Computed values

With optB88-vdW//r²SCAN+rVV10, we obtain for the reaction HfCp(NMe2)3 → C11H22HfN3* + H* (by C-H scission; HfCp(NMe2)3 = (cyclopentadienyl)tris(dimethylamido)hafnium) at a full inhibitor layer of HCOOH (bound by HCOOH → CHO2* + ½ H2; 6.7 per nm²), less one molecule per cell, on clean (111) facet of Cu (lateral cell area: 1.48 nm²) (remark: not checked against measurements) a ΔE‡ relative to the separated reactants of -0.80 eV, an Ea from the adsorbed state of 0.35 eV, a change in transition-state energy due to the inhibitor (inhibited − uninhibited, most favorable site on each) of -0.27 eV and a ΔE, separated reactants → adsorbed products of -1.31 eV.

Calculations on the jump of one host Si atom into a neighboring Si vacancy in TiSi (space group Pnma) (2.39 Å jump with fractional vector -0.09, 0.5, 0.29) with r2SCAN (remark: not checked against measurements) yield a migration energy Em of 0.76 eV.

Calculations on an O atom (bonded to 1 In, 1 Ga and 1 Zn; 3.00 Å from the defect) at an O vacancy holding one H (charge +1; as H on metal; the missing O was bonded to 2 Ga and 1 Zn; nearest metals Ga at 1.7 Å, Ga at 1.9 Å, Zn at 2.0 Å, In at 3.2 Å and Zn at 3.4 Å) in amorphous oxide with a metal composition of In:Ga:Zn = 1:1:2 with r2SCAN (remark: not checked against measurements; a learned potential made the glass; without the cell's charged background, about 0.2 eV higher per unit of positive charge; with the core hole its sign may differ) yield an O 1s binding energy shift without final-state effects, relative to the O average in the defect-free film of -0.05 eV and an initial-state O 1s core-level shift (CLS) from the same atom's binding energy in the pristine structure of 0.14 eV.

Calculations on ordinary-density a-SiO2 from a bond-switching model, with one extra Cu atom (+1 charge state, average over supercells) with r2SCAN (remark: the glass is a bond-switching model) yield a Bader charge of Cu at the migration saddle point of 0.77 e, a total magnetic moment at the transition state of migration of 0 μ_B, a nearest-neighbor distance of Cu at the transition state of migration of 2.06 angstrom and a host strain energy at the saddle point of the hop of 0.48 eV.

Calculations on an O atom (bonded to 1 In and 2 Ga; 3.30 Å from the defect) at an O vacancy (charge +2; the missing O was bonded to 4 In; nearest metals In at 2.1 Å, In at 2.2 Å, In at 2.5 Å, In at 2.7 Å and Ga at 3.7 Å) in amorphous InGaO_x (In/Ga = 1/1) with r2SCAN (remark: such values missed their lab check; a learned potential made the glass) yield a nuclear quadrupole coupling constant C_Q of ¹⁷O of 6.33 MHz and an EFG tensor asymmetry of 0.33.

Calculations on a C atom (bonded to 3 H and O; one of 4 alike) of intact adsorbed Hf(OMe)4 on Si(100)-(2×1):H,OH with one of each on every dimer and all OH along the same edge of the row (at a coverage of 0.85/nm²) with r²SCAN ΔSCF on r²SCAN+rVV10 geometries (remark: not checked against measurements) yield a C 1s BE shift referenced to C with 3 H and one O as bonded neighbours in Hf(OMe)4 vapour of -1.14 eV, an initial-state part of the C 1s shift (relative to C bonded to 3 H and O in gaseous Hf(OMe)4) of 0.18 eV and a final-state (screening) part of the C 1s shift (relative to C bonded to 3 H and O in gaseous Hf(OMe)4) of -1.32 eV.

With LAK on r²SCAN geometries, we obtain for a Ga atom (with a share of the trapped electrons; neighbours O at 1.84, 1.92 and 2.02 Å; nearest metal In at 2.64 Å; 3.41 Å from the defect) at interstitial H (charge -1; as a hydroxyl; nearest metals Ga at 2.7 Å, In at 2.7 Å, In at 2.8 Å, In at 2.9 Å and In at 3.1 Å) in amorphous oxide with a metal composition of In:Ga:Zn = 2:2:1 (remark: such values missed their lab check; a learned potential made the glass; metals trap two of the electrons, and in HSE06 such forms are almost never as stable as charge +1; the sign means little, as η is near 1) a C_Q(⁷¹Ga) of 27.3 MHz and an EFG tensor asymmetry of 0.93.

With RPBE on r²SCAN+rVV10 geometries, we obtain for the short-circuited W(110)/Pca2_1-Hf0.5Zr0.5O2(001)/W(110) heterostructure (8 cation planes thick, ordered alloy, bcc W strained to fit the film, abrupt single-domain model, polarization counted from cubic fluorite, with Ti in place of all the outermost cations at its top interface, at the top electrode) (remark: the same calculation in r2SCAN+rVV10 missed its lab check; includes any change in the interface's bonding) an electron barrier with polarization pointing away from the electrode minus that with it pointing toward the electrode of -0.14 eV.

With r²SCAN+rVV10, we obtain for a slab model of the tetragonal HfO2 (001) surface (P42/nmc, free-standing, 4 cation layers) (Miller indices based on a 3.6 × 3.6 × 5.2 Å unit cell, relaxed in-plane lattice constants, areas taken before relaxation, unpassivated) (remark: not checked against measurements; the film left that phase as it relaxed, and what it became depends on the search) an average Bader charge per cation in cation layer 1 from each surface, both sides averaged of 2.60 e and an average Bader charge per cation in cation layer 2 from each surface, both sides averaged of 2.64 e.

Calculations on the reaction B-N + H2 → B-H + H-N of one molecule with one B-N bond in amorphous SiBCN with 8 at.% H (Si28B24N54C8H10 model) (at one 1.4 Å bond picked as typical, with the attacked B bonded to 2 N and 1 C, and the leaving N to 1 H, 1 B and 1 Si at angles of 120° and 123° to the bond) with r²SCAN+rVV10 (remark: the glass is a bond-switching model; this glass's gap and easiest reactions may be those of defects; the attacked bond doesn't fully break) yield a ZPE(TS) − ZPE(free gas) − ZPE(empty glass) of 0.10 eV and a zero-point contribution to the energy of reaction (referenced to the isolated molecule and pristine glass) of 0.31 eV.

Calculations on the reaction of [Hf(OH)4(H2O)2] with H⁺ and Br⁻ in water to give [HfBr(OH)3(H2O)2] and H2O with ωB97M-V/C-PCM//B3LYP-D4 with no outer waters and a literature proton hydration energy (remark: not checked against measurements, and ωB97M-V/SMD's mean absolute error on binding constants is 8.1 log units) yield a common logarithm of the reaction equilibrium constant at 25 °C of 2.7.

Calculations on Hf-Al divacancy in HfAl (space group Cmcm) with RPBE (remark: the same calculation in r2SCAN missed its lab check on diffusion in compounds) yield an effective formation energy at 300 °C and exact stoichiometry of 4.14 eV.

Calculations on a pair of neutral O and Tl atoms in vacuum (lowest electronic state found, relative to the separated-atom limit) with scalar-relativistic MP2 (remark: not checked against measurements) yield a two-body interaction energy at 0.2 Å separation of 10151.7 eV, a two-body interaction energy at 0.25 Å separation of 6310.4 eV, a two-body interaction energy at 0.3 Å separation of 4080.2 eV, a two-body interaction energy at 0.35 Å separation of 2746.4 eV, a two-body interaction energy at 0.4 Å separation of 1923.2 eV and a two-body interaction energy at 0.45 Å separation of 1386.0 eV.

Calculations on polar orthorhombic (Pca21) Hf0.5Zr0.5O2 with Ga on 3.12% of the cation sites and Ta on 3.12% of the cation sites (zero stress, single Hf15Zr15GaTaO64 SQS cell, homogeneous polarization switching with polar and spacer layers interchanged) with LDA (remark: not checked against measurements) yield a reaction energy of polarization switching, E_final − E_initial, without dopant rearrangement of -1.0 meV per formula unit and a half of the polarisation reversal 2P_s along the c-axis of 55.0 μC/cm².

With r2SCAN, we obtain for Be on Si's site in α-quartz SiO2 (space group P3221) (net spin 1 μB at charge +1 and 0 μB at charge 0) (remark: the same atoms are lower as another defect; the spin is unsure; from an extrapolated curve; such barriers missed their lab check, and real ones can be far lower) a hole capture barrier Eb (classical, CCD, initial charge state q = 0) of 0.15 eV and a non-radiative hole-capture barrier by Marcus theory, starting from charge state 0 of 0.16 eV.

With PBEsol + Boltzmann transport, we obtain for Li5Ni3N3 (space group P-62m, no. 189) (remark: the same calculation in r2SCAN missed its lab check) a ρa(673 K), phonon-limited of 149 μΩ-cm, a phonon-limited electrical resistivity along c at 673 K of 3.05 μΩ-cm and a phonon-limited electrical resistivity at 673 K, averaged over directions of 8.78 μΩ-cm.

Calculations on an isolated pair of neutral V and Zn atoms (lowest electronic state found, relative to the separate atoms) with scalar-relativistic Hartree-Fock (remark: not checked against measurements) yield a two-body interaction energy at 2 Å separation of 2.784 eV, a two-body interaction energy at 2.2 Å separation of 1.586 eV and a two-body interaction energy at 2.4 Å separation of 0.978 eV.

Calculations on the reaction Hf(NMe2)4 → Hf(NMe2)3* + NMe2* (Hf(NMe2)4 = tetrakis(dimethylamido)hafnium) at a full inhibitor layer of ethanol (bound by EtOH → C2H5O* + ½ H2; 5.4 per nm²), less one molecule per cell, on clean (0001) facet of Co (surface cell area 1.47 nm², p = 10 Pa) with transition-state theory on rev-vdW-DF2//r²SCAN+rVV10 (remark: not checked against measurements; an unconfirmed saddle; the reference layer relaxed to a lower form; with estimated vibrations) yield a log10 of the surface reaction rate constant relative to the adsorbed state, k in s⁻¹, T = 250 °C of -12.6.

Calculations on substitutional P (Mo site) at the 1/2⟨111⟩ dislocation of screw character in Mo (space group Im-3m, no. 229) (dislocation with b = 1/2⟨111⟩ lying along ⟨111⟩, defect–image distance 8.1 Å along the line) with RPBE on PBEsol geometries (remark: the same calculation in r2SCAN missed its lab check in other metals) yield a dislocation binding energy Eb (Eb > 0 means attraction) of 0.92 eV.

Calculations on wurtzite AlN with B on 4.17% of the cation sites ((0001) film at +3% biaxial strain, one quasi-random Al46B2N48 cell, single domain) with r²SCAN+rVV10 (remark: not checked against measurements) yield a 33 component of the piezoelectric stress tensor e of 2.13 C/m2, a 31 component of the piezoelectric stress tensor e of -0.41 C/m2, a 15 component of the piezoelectric stress tensor e of -0.03 C/m2 and a piezoelectric stress constant e31,f of a clamped thin film of -1.18 C/m2.

Calculations on the tetragonal (P42/nmc) phase of Hf0.75Zr0.25O2 doped with Al on 12.5% of cation sites, with 3.12% of the O sites vacant for charge compensation (zero pressure, one Hf21Zr7Al4O62 SQS) with r²SCAN+rVV10 (remark: this method missed its lab check; the tetragonal cell is distorted, and is tetragonal only on average) yield a mean static dielectric constant at fixed strain of 39.9, a smallest eigenvalue of the static εr tensor at zero strain change of 18.3, a middle principal static relative permittivity at fixed strain of 26.0 and a maximum principal value of the clamped static dielectric tensor (constant strain) of 75.5.

Calculations on gaseous SnH2Et2 (name: diethyldihydridotin) with ωB97M-V//ωB97X-D3(BJ) yield a C 2p AO contribution to the ionized MO (vertical ionization) of 63 %, a Sn 5p AO contribution to the ionized MO (vertical ionization) of 19 %, a H 1s AO contribution to the ionized MO (vertical ionization) of 13 % and an rms radius of the orbital vacated by ionization without geometry relaxation of 2.1 angstrom.

With HISS, we obtain for one N atom replacing one O atom in a-InGaZnO4 at a reduced density of 5.53 g/cm³ (at an O site originally bonded to Zn at 2.07 Å, In at 2.09 Å, In at 2.15 Å, Zn at 2.17 Å, Fermi level at the conduction band minimum, against ½N2 and ½O2) (remark: a learned potential made the glass; not checked against measurements, and a related check on crystals missed; a single hole may be bound too weakly; one site in one model) an E_form, charge state 0 of 4.60 eV.

With rev-vdW-DF2//r²SCAN+rVV10, we obtain for the reaction N-H* + MoO2Cl2 → N-MoO2Cl* + HCl at a full inhibitor layer of butanoic acid (bound by nPrCOOH + NH2* → C4H7O2* + NH3; 4.3 per nm²), less one molecule per cell, on amorphous Si3N4 with surface densities of 4.3 NH2 and 4.3 NH per nm² (lateral cell area: 1.16 nm²) (remark: not checked against measurements; its edge-sharing tetrahedra may be unusually reactive; one patch of a glass that a learned potential made; the slab has a lower form) a ΔE‡ relative to the separated reactants of 0.70 eV, an Ea from the adsorbed state of 1.36 eV, a ΔE, separated reactants → adsorbed products of 0.44 eV and a reaction energy from the separated reactants to the separated products of 0.65 eV.

With HSE06 on r²SCAN+rVV10 geometries, we obtain for wurtzite GaN with 33.3% In on the cation sublattice ((0001) film, 0% biaxial strain, one Ga32In16N48 SQS) (remark: this method missed its lab check) a calculated electronic band gap (counting any defect levels) of 2.11 eV.

Calculations on the reaction Ru(EtCp)(dmpd)* → Ru(EtCp)* + dmpd* on Ru(10-15) (dmpd: 2,4-dimethylpentadienyl) with optB88-vdW//rev-vdW-DF2 (remark: this method puts whole depositions too far uphill) yield a surface reaction energy ΔE, each adsorbate in its own cell of -2.30 eV.

With r²SCAN+rVV10, we obtain for one Sb atom on free-standing monolayer 1H-WSe2 with a vacancy of one W and three of its Se neighbours (cut from the upper face) (where it lands from above) a net Bader charge of Sb of 0.19 e, a Hirshfeld atomic spin moment, Sb of 0.03 μ_B, a total spin moment M_tot of 1 μ_B and a shortest Sb–W distance d_min of 2.73 angstrom.

With PBEsol on r²SCAN+rVV10 geometries, we obtain for a vacuum-separated ZrO2 (101) slab containing 6 cation planes and constructed from the non-centrosymmetric orthorhombic structure (space group Pca2_1) (polar axis [001], adsorbed species: OH⁻ (positive face) and H⁺ (negative face), 1 each per 37 Å²) (remark: not checked against measurements) a specific surface energy (mean of both faces, relative to the crystal and free H2O at 0 K) of 1.15 J/m², an energy measured from the monoclinic (P21/c) bulk and a reservoir of free H2O at 0 K of 494.3 meV per cation, a total energy of the corresponding bulk phase relative to the bulk m-phase (P21/c) of 52.3 meV per cation and a reaction energy relative to the bare film per pair of charges added to the surfaces, with uptake of H2O (negative if favorable) of -2.565 eV.

Calculations on the reaction AlH(N(CH3)2)* → Al(N(CH3)2)* + H* on Al-terminated Al3Ti(110) with rev-vdW-DF2 (remark: this method puts whole depositions too far uphill) yield a surface reaction energy ΔE, each adsorbate in its own cell of 0.50 eV.

With r²SCAN+rVV10, we obtain for the removal of one surface atom as AlF(g) on aluminum (100) surface, bare before adsorption, with 6.3 × 10¹⁴ F atoms/cm² adsorbed (lateral cell area of 1.27 nm²) (remark: not checked against measurements; a rebuilt layer, which a real surface needn't reach; an upper bound) a minimum removal energy over the sites sampled, any ligands coming from the surface of 3.14 eV.

Calculations on the reaction SiCl2(g) + Cl* → SiCl3* (insertion in a surface bond) at a surface Ge atom next to Si on chlorine-passivated silicon (001) surface with 2×1 periodicity (2.36 nm² slab cell) with r²SCAN+rVV10 (remark: not checked against measurements) yield an adsorption energy of the reactant before it reacts (negative values mean binding) of -0.32 eV and an E(product) − E(separated reactants) of -2.05 eV.

With r²SCAN on PBEsol geometries, we obtain for randomly placed interstitial H atoms in Ta (space group Im-3m) (12.0 per 100 lattice sites) an approximate relative contribution of tantalum to the PDOS at EF of 100 % and an approximate relative contribution of hydrogen to the PDOS at EF of 0.0 %.